Calculated properties

DFT-PBE predicts that VFe2Al (space group Fm-3m) has an aggregate compressional wave velocity V_P of 7.705 km/s, a polycrystalline transverse sound velocity of 4.509 km/s and a θ_D from elastic constants of 657.9 K.
MACE-MPA-0 (machine-learned potential) gives Na3AgO (space group Pm-3m) an aggregate compressional wave velocity V_P of 4.289 km/s, a polycrystalline transverse sound velocity of 2.459 km/s and a θ_D from elastic constants of 295.3 K.